At the r2SCAN with HSE06 band edges level, an O-site vacancy in Ba₃ZnPtO₆ (R3̄c) (remark: further charges may be stable) shows a number of unpaired electrons in the +2 charge state of 0.00, a number of unpaired electrons in the +1 charge state of 1 and a number of unpaired electrons in the 0 charge state of 0.00.

At the r2SCAN with HSE06 band edges level, N on Se's site in Cu2CdGeSe2S2 (Fmm2) shows a number of unpaired electrons in the 0 charge state of 1 and a number of unpaired electrons in the -1 charge state of 0.00.

According to r2SCAN+rVV10 with HSE06 band edges, Sb on Te's site in Al2Te5 (C2/m) (site 2a at 0 0 0) has a number of unpaired electrons in the +1 charge state of 0.00, a number of unpaired electrons in the 0 charge state of 1 and a number of unpaired electrons in the -1 charge state of 0.00.

According to r2SCAN with HSE06 band edges, a Li-on-Zn antisite defect in Li₃Zn₂SbO₆ (C2/m) (remark: further charges may be stable) has a number of unpaired electrons in the 0 charge state of 1 and a number of unpaired electrons in the -1 charge state of 0.00.

According to r2SCAN+rVV10 with HSE06 band edges, substitutional N on the S site in chalcostibite copper antimony disulfide (crystallographic site 4c, frac. coords. [0.12, 0.25, 0.32]) (remark: further charges may be stable) has a number of unpaired electrons in the 0 charge state of 1 and a number of unpaired electrons in the -1 charge state of 0.00.

According to r2SCAN with HSE06 band edges, substitutional Cl on the O site in lead sesquioxide (P2₁/c) (crystallographic site 4e, x/a = 0.37, y/b = 0.13, z/c = 0.76) has a number of unpaired electrons in the +1 charge state of 0.00, a number of unpaired electrons in the 0 charge state of 1 and a number of unpaired electrons in the -1 charge state of 0.00.

According to r2SCAN+rVV10 with HSE06 band edges, substitutional Mg on the Na site in K₆Na₃GaSb₄ (P6₃/mmc) (remark: further charges may be stable) has a number of unpaired electrons in the +1 charge state of 0.00 and a number of unpaired electrons in the 0 charge state of 1.

At the r2SCAN+rVV10 with HSE06 band edges level, Sc on Li's site in Cs2LiScCl6 (R-3m) (remark: further charges may be stable) shows a number of unpaired electrons in the +2 charge state of 0.00 and a number of unpaired electrons in the +1 charge state of 1.